Computed values

The (10-10) surface of CoCu [P-3m1] (4.4 Å thick film) was studied in PBE, where its mean nearest-neighbour (NN) spacing equals 2.452 Å, its vertical distance between the film's topmost and bottommost nuclei equals 2.707 Å and its minimum interatomic distance equals 2.390 Å. Within PBEsol, the (0001) surface of nickel subsulfide (Ni3S2) [R32] (4.7 Å thick film) is found to have a mean nearest-neighbour (NN) spacing of 2.165 Å, a vertical distance between the film's topmost and bottommost nuclei of 3.784 Å and a minimum interatomic distance of 2.154 Å. The (110) surface of cesium hexafluorosilicate (Cs2SiF6) [Fm-3m] (6.3 Å thick film) was studied in r²SCAN, where its mean nearest-neighbour (NN) spacing equals 1.991 Å, its vertical distance between the film's topmost and bottommost nuclei equals 5.165 Å and its minimum interatomic distance equals 1.679 Å. Within PBEsol, the (110) surface of AlN [Fm-3m] (5.7 Å film) is found to have a mean nearest-neighbour (NN) spacing of 1.907 Å, a vertical distance between the film's topmost and bottommost nuclei of 4.231 Å and a minimum interatomic distance of 1.905 Å. The (11-20) surface of Zr4C3N [R-3m] (6.6 Å thick film) was studied in PBE, where its mean nearest-neighbour (NN) spacing equals 2.159 Å, its vertical distance between the film's topmost and bottommost nuclei equals 4.770 Å and its minimum interatomic distance equals 2.127 Å. The (100) surface of PdNiSi2 [P21] (4.5 Å thick film) was studied in PBEsol, where its mean nearest-neighbour (NN) spacing equals 2.374 Å, its vertical distance between the film's topmost and bottommost nuclei equals 2.632 Å and its minimum interatomic distance equals 2.324 Å. Within PBE+D3(BJ), a two-dimensional (2D) nanosheet of NbWS4 [Cm] (1-layer) is found to have a mean nearest-neighbour (NN) spacing of 2.422 Å, a thickness excluding van der Waals radii of 3.150 Å, an a-axis lattice constant of 3.244 Å and a unit-cell parameter b of 5.631 Å. Within PBE, the (11-20) surface of HfTiSbP [P63mc] (9.3 Å thick film) is found to have a mean nearest-neighbour (NN) spacing of 2.510 Å, a vertical distance between the film's topmost and bottommost nuclei of 8.018 Å and a minimum interatomic distance of 2.350 Å. Within PBEsol, the (100) surface of Pt2Si [I4/mmm] (9.8 Å film) is found to have a mean nearest-neighbour (NN) spacing of 2.437 Å, a vertical distance between the film's topmost and bottommost nuclei of 7.998 Å and a minimum interatomic distance of 2.405 Å. Within PBEsol, the (010) surface of TiMo2 [P21/m] (8.8 Å thick film) is found to have a mean nearest-neighbour (NN) spacing of 2.600 Å, a vertical distance between the film's topmost and bottommost nuclei of 6.588 Å and a minimum interatomic distance of 2.564 Å. Within PBE, a (11-20)-oriented film of BaSrO2 (film thickness ~8 Å, {110}-oriented with respect to the parent cubic axes, Mg in place of the outermost Ba) is found to have a mean nearest-neighbour (NN) spacing of 2.192 Å, a thickness excluding van der Waals radii of 5.722 Å and a substituent–host NN distance in the slab of 1.928 Å. Within PBE, the (11-20) surface of Ni2SSe [P-6m2] (3.6 Å thick film) is found to have a mean nearest-neighbour (NN) spacing of 2.253 Å, a vertical distance between the film's topmost and bottommost nuclei of 2.454 Å and a minimum interatomic distance of 2.209 Å. Within r2SCAN+D3(BJ), a two-dimensional (2D) nanosheet of ZrSnS4 [P2/m] (1-layer) is found to have a mean nearest-neighbour (NN) spacing of 2.556 Å, a thickness excluding van der Waals radii of 2.917 Å, an a-axis lattice constant of 3.657 Å and a unit-cell parameter b of 6.412 Å. Within r²SCAN, the (001) surface of karrooite (magnesium dititanate) [Cmcm] (5.0 Å thick film) is found to have a mean nearest-neighbour (NN) spacing of 1.815 Å, a vertical distance between the film's topmost and bottommost nuclei of 4.059 Å and a minimum interatomic distance of 1.683 Å. The (010) surface of Ga2Al3NP4 [Cm] (5.6 Å film) was studied in PBEsol, where its mean nearest-neighbour (NN) spacing equals 2.150 Å, its vertical distance between the film's topmost and bottommost nuclei equals 4.330 Å and its minimum interatomic distance equals 1.819 Å. Within PBEsol, the (11-20) surface of K4PtPd [R-3m] (5.4 Å thick film) is found to have a mean nearest-neighbour (NN) spacing of 3.116 Å, a vertical distance between the film's topmost and bottommost nuclei of 2.814 Å and a minimum interatomic distance of 3.091 Å. Within PBEsol, the (100) surface of tetragonal SrHfO3 [I4/mcm] (5.7 Å film) is found to have a mean nearest-neighbour (NN) spacing of 2.072 Å, a vertical distance between the film's topmost and bottommost nuclei of 4.662 Å and a minimum interatomic distance of 1.907 Å. The (10-10) surface of Cd3Zn3TeS2Se3 [P31m] (18.9 Å thick film) was studied in PBE, where its mean nearest-neighbour (NN) spacing equals 2.463 Å, its vertical distance between the film's topmost and bottommost nuclei equals 17.22 Å and its minimum interatomic distance equals 2.274 Å. A two-dimensional (2D) nanosheet of InSbTe3 [R3m] (N = 3 layers) was studied in PBE+D3(BJ), where its mean nearest-neighbour (NN) spacing equals 2.981 Å, its thickness excluding van der Waals radii equals 26.73 Å and its average layer-to-layer distance equals 9.815 Å. Within PBE, the (010) surface of TiNbO4 [Cmmm] (6.8 Å thick film) is found to have a mean nearest-neighbour (NN) spacing of 1.924 Å, a vertical distance between the film's topmost and bottommost nuclei of 6.244 Å and a minimum interatomic distance of 1.871 Å. The (110) surface of ZrSSe [Imma] (5.3 Å film) was studied in r²SCAN, where its mean nearest-neighbour (NN) spacing equals 2.474 Å, its vertical distance between the film's topmost and bottommost nuclei equals 3.202 Å and its minimum interatomic distance equals 2.414 Å. Within PBE, the (100) surface of NbW2 [Fmmm] (8.0 Å thick film) is found to have a mean nearest-neighbour (NN) spacing of 2.611 Å, a vertical distance between the film's topmost and bottommost nuclei of 6.384 Å and a minimum interatomic distance of 2.490 Å. The (010) surface of GeSc2SeTe3 [Imm2] (8.7 Å film) was studied in r²SCAN, where its mean nearest-neighbour (NN) spacing equals 2.696 Å, its vertical distance between the film's topmost and bottommost nuclei equals 6.373 Å and its minimum interatomic distance equals 2.535 Å. The (11-20) surface of YAgF4 [R-3m] (6.0 Å thick film) was studied in PBE, where its mean nearest-neighbour (NN) spacing equals 2.199 Å, its vertical distance between the film's topmost and bottommost nuclei equals 5.625 Å and its minimum interatomic distance equals 2.118 Å. Within PBE+D3(BJ), a sheet of 4Hb-TaSe2 [P63/mmc] (4 layers) is found to have a mean nearest-neighbour (NN) spacing of 2.595 Å, a thickness excluding van der Waals radii of 21.75 Å and an average layer-to-layer distance of 6.132 Å. Within PBEsol, the (110) surface of TiTaSi4 [F222] (6.2 Å thick film) is found to have a mean nearest-neighbour (NN) spacing of 2.438 Å, a vertical distance between the film's topmost and bottommost nuclei of 5.537 Å and a minimum interatomic distance of 2.369 Å. Within PBE, the (11-20) surface of WMoN2 [P63/mmc] (5.7 Å thick film) is found to have a mean nearest-neighbour (NN) spacing of 2.081 Å, a vertical distance between the film's topmost and bottommost nuclei of 4.106 Å and a minimum interatomic distance of 2.057 Å. Within LDA, the (11-20) surface of InAlPAs [R3m] (4.0 Å film) is found to have a mean nearest-neighbour (NN) spacing of 2.371 Å, a vertical distance between the film's topmost and bottommost nuclei of 2.825 Å and a minimum interatomic distance of 2.283 Å. The (100) surface of LaScSi [I4/mmm] (8.7 Å thick film) was studied in PBE, where its mean nearest-neighbour (NN) spacing equals 2.890 Å, its vertical distance between the film's topmost and bottommost nuclei equals 7.225 Å and its minimum interatomic distance equals 2.742 Å. The (010) surface of LaSeBr [Pnma] (9.0 Å film) was studied in PBE, where its mean nearest-neighbour (NN) spacing equals 2.924 Å, its vertical distance between the film's topmost and bottommost nuclei equals 9.596 Å and its minimum interatomic distance equals 2.851 Å. The (11-20) surface of Ga5As4Sb [R3m] (4.1 Å thick film) was studied in PBE, where its mean nearest-neighbour (NN) spacing equals 2.456 Å, its vertical distance between the film's topmost and bottommost nuclei equals 3.037 Å and its minimum interatomic distance equals 2.429 Å. Within LDA, the (100) surface of Cu3Ti-type Cu3Sn (8.4 Å thick film) is found to have a mean nearest-neighbour (NN) spacing of 2.561 Å, a vertical distance between the film's topmost and bottommost nuclei of 6.708 Å and a minimum interatomic distance of 2.511 Å.